Formula & Symmetry & Case & Method & Remark & Result \\
\hline
reaction Rh(EtCp)(cod)* → Rh(EtCp)* + cod* on Rh(111) precovered with 5.7 CO per nm² & - & 1.57 nm² cell, cod: 1,5-cyclooctadiene & harmonic transition-state theory on r²SCAN+rVV10//rev-vdW-DF2 & the same calculation in rev-vdW-DF2 missed its lab check on clean surfaces' barriers; the barrier may be too high, as the path starts above the reactants' lowest state; DFT didn't follow the whole path; the slab's lower magnetic state isn't used; may be too fast, as any rise to the separated fragments isn't counted & log10 of the forward rate coefficient in s⁻¹ at 200 °C -7.9; log10 of the forward rate coefficient in s⁻¹ at 300 °C -4.3; log10 of the forward rate coefficient in s⁻¹ at 400 °C -1.7 \\
reconstructed OH-terminated amorphous SiO2 surface with 2.8 HCl/nm² added & - & recoil ejection of Cl from the surface, kick along the outward normal to the Cl atom, which has no covalent bonds to the surface and lies 0.25 Å below the highest atom, 1.45 nm² cell at 0 K & r²SCAN molecular dynamics & not checked against measurements; a learned potential made the glass; it's so stretched that it may come apart & outward kinetic energy left to the fragment of 2 Cl, 4 H and 1 O once it has escaped (estimated after a recoil of 3.69 eV) 0.23 eV \\
Ge(110) with one H bonded to every outermost Ge atom & - & etch step (*Ge)GeH3 + H(g) → *Ge• + GeH4(g) (H• breaking the last Ge-Ge back bond; once the site has reacted with 2 H2), lateral cell area of 1.36 nm² & rev-vdW-DF2//r²SCAN+rVV10 & r2SCAN+rVV10 missed its lab check on barriers; no saddle was found; semilocal DFT tends to lower or remove radicals' barriers & maximum energy climb along the path through desorption, from any state to a later one 0.23 eV \\
deposition of solid W from gaseous WF6 and HCHO by WF6 + 3 HCHO → W + 3 CO + 6 HF, with all other species gaseous & - & - & CCSD(T) with measured sublimation enthalpies & - & change in enthalpy on reaction, ΔH, at 298 K 1.70 eV \\
TiSi(210) slab with one I atom substituted at the Si site 0.7 Å below its Si/Ti-terminated surface & - & axis convention b < c < a, I does not stay on the substitutional site & BEEF-vdW on rescaled rev-vdW-DF2 geometries & the same calculation in rev-vdW-DF2 missed its lab check on pure metals & ΔE for host + HI(g) → host with I replacing one Si + ½ H2(g) + Si(s) 0.24 eV; solute segregation energy (zero at the corresponding site 5.0 Å deep, negative where this site is more stable) -3.89 eV \\
aqueous scission of the Si-Si bond in SiH(OH)-Si by water, assisted by H3PO4, on the edge of a 10-atom silicon cage terminated with H, a cluster model of Si (100) & - & microsolvated by 3 extra waters, 1 mol/L etchant, associative route & PBE0-D3(BJ)/SMD//B3LYP-D4 & this method missed its lab check & largest free energy barrier at 25 °C measured from the reactants or any preceding minimum 94.3 kJ/mol; log10 of the pseudo-first-order Eyring rate constant per bond in s⁻¹ at 25 °C and 1 mol/L etchant -3.7 \\
the reaction SiI3* → SiI2* + I* on Si/Ti-terminated C54-TiSi2(131) (axes a < b < c) & - & - & rev-vdW-DF2 & - & I–Si distance in the transition state, breaking bond 3.16 Å; transition-state imaginary-mode wavenumber with immobile slab atoms, sign dropped 55 1/cm; total net Bader charge of the adsorbed species in the TS geometry -0.81 e; ΔE_ZPE‡ for the forward reaction -0.01 eV \\
cubic cadmium selenide (CdSe) & F-43m & under uniaxial tension along [111], all other stress components relaxed & HSE06 on r²SCAN geometries & the same calculation in r2SCAN missed its lab check & ideal strength in tension, estimated at the strain where the r2SCAN stress peaks 8.08 GPa \\